DFT results

HSE06 on r2SCAN geometries run on GaN (P63mc), Ca substituting for Ga at an a-type threading edge dislocation (TED), Burgers vector 1/3⟨11-20⟩, line along [0001], glide plane (1-100), core structure: 5/7 ring, one defect per 10.4 Å of line (remark: not checked against measurements) finished: most stable charge state (at the core, Fermi level 51% of the way up the gap) = 0.00 e, most stable charge state (in the bulk, Fermi level 51% of the way up the gap) = -1 e, transition level above the bulk valence band (0/-1, at the core) = 1.79 eV, transition level above the bulk valence band (+1/0, in the bulk) = 0.03 eV, transition level above the bulk valence band (0/-1, in the bulk) = 0.25 eV
r2SCAN+rVV10 on r2SCAN geometries run on amorphous SiOₓ (x = 1.75) containing one interstitial Ir atom, Fermi level in the centre of the gap (remark: not checked against measurements; the glass is a bond-switching model; no lower charge was tried) finished: most stable charge state = -1 e
DFT (r2SCAN) run on interstitial Zn in amorphous Y2O3, Fermi level in the centre of the gap (remark: not checked against measurements; a learned potential made the glass) finished: most stable charge state = 2 e
HSE06 on r2SCAN geometries run on GaSb (F-43m), beryllium interstitial at the Ga-core 30-degree Shockley partial, Burgers vector 1/6⟨112⟩, line along ⟨110⟩, glide plane (111), core structure: glide set, with its core atoms paired along the line, one defect per 17.3 Å of line (remark: not checked against measurements; an electronic state is unsure) finished: most stable charge state (at the core, Fermi level at mid-gap) = 0.00 e, most stable charge state (in the bulk, Fermi level at mid-gap) = 0.00 e, transition level above the bulk valence band (+2/0, at the core) = 0.25 eV